{"compound": "Au-Ag-Ga compound Au8Ag3Ga2", "space_group": "Cmmm", "system": "neutral Ag on the Au site (9-fold site), pure-element reservoirs, 26-atom supercell", "method": "SG4", "remark": "doubtful: it includes the strain energy of another functional's geometry", "formation enthalpy [eV]": 0.21}
{"compound": "InGaSeTe", "space_group": "P3m1", "system": "neutral Se vacancy (site 1 of 3), 36-atom cell, from the pure elements", "method": "HSE06+D3(BJ)", "remark": "doubtful: it includes the strain energy of another functional's geometry", "formation enthalpy [eV]": 2.95}
{"compound": "trigonal Ge4Sb2Te7", "system": "neutral Te vacancy (site 2 of 4), pure-element reservoirs, 52-atom supercell", "method": "rVV10", "formation enthalpy [eV]": 1.46}
{"compound": "GeSiO4", "space_group": "P222_1", "system": "neutral O vacancy (next to 1 Ge and 1 Si), pure-element reservoirs, 24-atom supercell", "method": "SCAN", "remark": "doubtful: it includes the strain energy of another functional's geometry", "formation enthalpy [eV]": 4.16}
{"compound": "MgNi4P2 (magnesium nickel phosphide)", "space_group": "P4_2/mnm", "system": "neutral Ni on the Mg site, pure-element reservoirs, 28-atom supercell", "method": "HSE06", "remark": "doubtful: it includes the strain energy of another functional's geometry", "formation enthalpy [eV]": 1.22}
{"compound": "Nb-Pd compound NbPd4", "space_group": "I4/m", "system": "neutral Nb vacancy, Nb-rich limit, 40-atom supercell", "method": "r2SCAN", "formation enthalpy [eV]": 3.13}
{"compound": "Sc-Ru-Pt compound Sc3Ru2Pt", "space_group": "P-3m1", "system": "neutral Ru on the Sc site (next to 4 Pt and 4 Ru), pure-element reservoirs, 36-atom supercell", "method": "r²SCAN+SOC", "formation enthalpy [eV]": 3.08}
{"compound": "TaWMo2N4", "space_group": "C2", "system": "neutral W-on-Mo antisite (site 2 of 2), 24-atom cell, from the pure elements", "method": "PBEsol", "formation enthalpy [eV]": 0.41}
{"compound": "Au-Cu-In compound Au4Cu3In", "space_group": "C2/m", "system": "neutral Cu on the Au site, pure-element reservoirs, 32-atom supercell", "method": "BEEF-vdW", "remark": "doubtful: it includes the strain energy of another functional's geometry", "formation enthalpy [eV]": -0.05}
{"compound": "Ag2GeTe3", "space_group": "Cm", "system": "neutral Ag on the Ge site, pure-element reservoirs, 30-atom supercell", "method": "r2SCAN", "remark": "doubtful: it includes the strain energy of another functional's geometry", "formation enthalpy [eV]": 0.60}
{"compound": "Sr2Al7Si", "space_group": "P-4m2", "system": "neutral Sr interstitial, 40-atom cell, from the pure elements", "method": "r2SCAN", "formation enthalpy [eV]": 3.80}
{"compound": "CdHgZn2S4 (cadmium mercury zinc sulfide)", "space_group": "Pm", "system": "neutral Cd on the Zn site (site 2 of 2), pure-element reservoirs, 32-atom supercell", "method": "r2SCAN", "formation enthalpy [eV]": 0.22}
{"compound": "V4AlSe8 (vanadium aluminum selenide)", "space_group": "F-43m", "system": "neutral B in an interstitial position, pure-element reservoirs, 26-atom supercell", "method": "PET-OMat-S (machine-learned potential)", "formation enthalpy [eV]": 1.87}
{"compound": "Au3Zn13", "space_group": "Amm2", "system": "neutral Zn vacancy (site 1 of 7), 32-atom cell, Zn-rich", "method": "r2SCAN", "remark": "doubtful", "formation enthalpy [eV]": 0.12}
{"compound": "Pb3Zn2S5 (lead zinc sulfide)", "space_group": "Cm", "system": "neutral Pb vacancy (site 3 of 3), pure-element reservoirs, 30-atom supercell", "method": "PBEsol", "formation enthalpy [eV]": 2.24}
{"compound": "Ti3Nb3Si4 (titanium niobium silicide)", "space_group": "Amm2", "system": "neutral Ti vacancy (6-fold site), pure-element reservoirs, 30-atom supercell", "method": "r²SCAN+D3(BJ)-ATM", "formation enthalpy [eV]": 4.10}
{"compound": "Ba3Au", "space_group": "Cmcm", "system": "neutral Ba vacancy (14-fold site), 24-atom cell, Au-rich", "method": "HSE06", "remark": "doubtful: it includes the strain energy of another functional's geometry", "formation enthalpy [eV]": 0.68}
{"compound": "HfZr4C5 (hafnium zirconium carbide)", "space_group": "C2/m", "system": "neutral O in an interstitial position, pure-element reservoirs, 30-atom supercell", "method": "r²SCAN+rVV10", "formation enthalpy [eV]": 0.40}
{"compound": "Hf-Al-Sn compound Hf12Al3Sn", "space_group": "P4/mmm", "system": "neutral Hf vacancy (site 1 of 5), pure-element reservoirs, 32-atom supercell", "method": "MACE-MPA-0 (machine-learned potential)", "formation enthalpy [eV]": 2.21}
{"compound": "LaCuO3 (lanthanum copper oxide)", "space_group": "P2_1/c", "system": "neutral Cu vacancy, pure-element reservoirs, 40-atom supercell", "method": "PBEsol+D3", "remark": "doubtful: it includes the strain energy of another functional's geometry", "formation enthalpy [eV]": 4.20}
{"compound": "SnSi6", "space_group": "C2/m", "system": "neutral Sn-on-Si antisite (site 5 of 6), 42-atom cell, Sn-rich", "method": "PBEsol", "formation enthalpy [eV]": 0.43}
{"compound": "BaSrPt8B2 (barium strontium platinum boride)", "space_group": "P6/mmm", "system": "neutral interstitial Ba, pure-element reservoirs, 36-atom supercell", "method": "HSE06", "remark": "doubtful: it includes the strain energy of another functional's geometry", "formation enthalpy [eV]": 3.83}
{"compound": "BaY3Ru", "space_group": "P63/mmc", "system": "neutral Ba vacancy, 30-atom cell, from the pure elements", "method": "HSE06", "remark": "doubtful: it includes the strain energy of another functional's geometry", "formation enthalpy [eV]": 1.44}
{"compound": "Ge3Si", "space_group": "C2", "system": "neutral Ge vacancy (site 3 of 5), Ge-rich limit, 24-atom supercell", "method": "HSE06", "remark": "doubtful: it includes the strain energy of another functional's geometry", "formation enthalpy [eV]": 2.50}
{"compound": "Sr2MgIr4Sb3", "space_group": "P-4m2", "system": "neutral Mg interstitial, 30-atom cell, from the pure elements", "method": "LDA", "remark": "doubtful: it includes the strain energy of another functional's geometry", "formation enthalpy [eV]": 1.77}
{"compound": "In7PAs4Sb2", "space_group": "R3m", "system": "neutral As on the In site (site 3 of 7), pure-element reservoirs, 42-atom supercell", "method": "LDA", "remark": "doubtful: it includes the strain energy of another functional's geometry", "formation enthalpy [eV]": 1.22}
{"compound": "Sc-Pt-Pd compound Sc5PtPd2", "space_group": "Fmmm", "system": "neutral Pd on the Pt site, pure-element reservoirs, 32-atom supercell", "method": "PBEsol", "remark": "doubtful: it relaxed to a cell whose proportions differ from the given one's by over 8%", "formation enthalpy [eV]": 0.95}
{"compound": "Pt-Pd-Bi compound Pt4Pd4Bi", "space_group": "I4/mmm", "system": "neutral H in an interstitial position, pure-element reservoirs, 27-atom supercell", "method": "r2SCAN", "formation enthalpy [eV]": 0.24}
{"compound": "Zr-Pd-In compound ZrPd14In", "space_group": "P4/mmm", "system": "neutral Pd vacancy (site 2 of 5), pure-element reservoirs, 32-atom supercell", "method": "MACE-MPA-0 (machine-learned potential)", "formation enthalpy [eV]": 0.97}
{"compound": "Mn6FeGaN2 (manganese iron gallium nitride)", "space_group": "Fm-3m", "system": "neutral Ga on the Fe site, pure-element reservoirs, 40-atom supercell", "method": "r2SCAN", "formation enthalpy [eV]": -0.88}
{"compound": "Zr-In compound Zr3In", "space_group": "I4/mmm", "system": "neutral Zr vacancy (site 1 of 2), Zr-rich limit, 36-atom supercell", "method": "PBEsol", "formation enthalpy [eV]": 2.14}
{"compound": "Ga2In2Se3Te", "space_group": "P3m1", "system": "neutral Ga on the In site (site 1 of 4), pure-element reservoirs, 48-atom supercell", "method": "r²SCAN+rVV10", "formation enthalpy [eV]": -0.03}